DFT results

| Compound | Symmetry | System | Theory | Result |
|---|---|---|---|---|
| trigonal YAlSi$_{2}$ | P$\bar{3}$m1 | - | DFT-PBEsol | density of states within about 0.2 eV of the Fermi energy 0.294 states/eV per atom; G$_{H}$ 42.86 GPa; Hill-averaged Young's modulus 110.4 GPa; c$_{11}$ 146.6 GPa; c$_{12}$ 72.91 GPa; c$_{13}$ 55.01 GPa |
| hexagonal Hf$_{2}$CSb | P6$_{3}$/mmc | (11$\bar{2}$0) surface, t$_{film}$ = 5.1 Å | DFT-HSE06 | density of states within about 0.2 eV of the Fermi energy 0.338 states/eV per atom |
| tetragonal Nb$_{4}$VMn$_{5}$ | P4/mmm | - | WC | density of states within about 0.2 eV of the Fermi energy 0.368 states/eV per atom |
| monoclinic AgCu$_{4}$ | C2/m | (001) surface, t$_{film}$ = 4.1 Å | rev-vdW-DF2 | density of states within about 0.2 eV of the Fermi energy 0.302 states/eV per atom |
| cubic TaPtCuZn | F$\bar{4}$3m | (110) surface, t$_{film}$ = 13.0 Å | DFT-PBEsol | density of states within about 0.2 eV of the Fermi energy 0.605 states/eV per atom |
| tetragonal La$_{2}$Sc$_{2}$Ge$_{2}$N | I4/mmm | (100) surface, t$_{film}$ = 6.5 Å | DFT-r2SCAN | density of states within about 0.2 eV of the Fermi energy 0.846 states/eV per atom |
| trigonal Pt$_{2}$ZnGe$_{2}$ | P$\bar{3}$m1 | - | DFT-r2SCAN | density of states within about 0.2 eV of the Fermi energy 0.380 states/eV per atom |
| orthorhombic Pt$_{5}$Pd$_{4}$ | Immm | (001) surface, t$_{film}$ = 11.7 Å | DFT-r2SCAN | density of states within about 0.2 eV of the Fermi energy 1.815 states/eV per atom |
| orthorhombic Ca$_{2}$Pt$_{2}$Cd | Immm | (010) surface, t$_{film}$ = 11.6 Å | DFT-HSE06 | density of states within about 0.2 eV of the Fermi energy 0.264 states/eV per atom |
| tetragonal Ta$_{3}$MnRu$_{2}$ | P4/mmm | (110) surface, t$_{film}$ = 4.3 Å | DFT-HSE06 | density of states within about 0.2 eV of the Fermi energy 0.566 states/eV per atom |
| orthorhombic V$_{4}$Pd | Fmmm | (100) surface, t$_{film}$ = 9.2 Å | DFT-PBEsol | density of states within about 0.2 eV of the Fermi energy 1.290 states/eV per atom |
| monoclinic In$_{3}$AsSb$_{2}$ | C2/m | (010) surface, t$_{film}$ = 8.9 Å | DFT-r2SCAN | density of states within about 0.2 eV of the Fermi energy 0.429 states/eV per atom |
| rhombohedral PdAu$_{2}$Zn$_{2}$ | R$\bar{3}$m | - | DFT-HSE06 | density of states within about 0.2 eV of the Fermi energy 0.184 states/eV per atom |
| orthorhombic Ni$_{3}$Cu$_{2}$Ga | Cmmm | (100) surface, t$_{film}$ = 7.3 Å | DFT-HSE06 | density of states within about 0.2 eV of the Fermi energy 0.366 states/eV per atom |
| orthorhombic HfPTe | Immm | - | DFT-r2SCAN | density of states within about 0.2 eV of the Fermi energy 0.090 states/eV per atom |
| hexagonal TiRhGe | P6$_{3}$/mmc | (11$\bar{2}$0) surface, t$_{film}$ = 8.6 Å | DFT-r2SCAN | density of states within about 0.2 eV of the Fermi energy 0.778 states/eV per atom |
| Nb3Au | P4/mmm | (110) surface, 11.9 Å film | DFT-r2SCAN | density of states within about 0.2 eV of the Fermi energy 0.869 states/eV per atom |
| orthorhombic Sc$_{2}$Co$_{2}$Zn | Immm | (100) surface, t$_{film}$ = 7.9 Å | MGGAC | density of states within about 0.2 eV of the Fermi energy 0.765 states/eV per atom |
| tetragonal Sc$_{5}$GeTe$_{4}$ | I4/m | (110) surface, t$_{film}$ = 12.9 Å | DFT-r2SCAN | density of states within about 0.2 eV of the Fermi energy 0.638 states/eV per atom |
| orthorhombic YPt$_{2}$Ge | Pnma | (110) surface, t$_{film}$ = 7.6 Å | DFT-PBEsol | density of states within about 0.2 eV of the Fermi energy 0.494 states/eV per atom |
| orthorhombic La$_{2}$In | Pnma | (001) surface, t$_{film}$ = 4.9 Å | DFT-PBEsol | density of states within about 0.2 eV of the Fermi energy 1.577 states/eV per atom |
| tetragonal HfV$_{2}$WN$_{2}$ | P4mm | (110) surface, t$_{film}$ = 4.3 Å | DFT-r2SCAN | density of states within about 0.2 eV of the Fermi energy 0.887 states/eV per atom |
| orthorhombic Hf$_{3}$NbCN$_{2}$ | Imm2 | - | r2SCAN+SOC | density of states within about 0.2 eV of the Fermi energy 0.398 states/eV per atom |
| tetragonal Ir$_{4}$Zn$_{5}$ | I4/mmm | (110) surface, t$_{film}$ = 5.6 Å | DFT-r2SCAN | density of states within about 0.2 eV of the Fermi energy 1.014 states/eV per atom |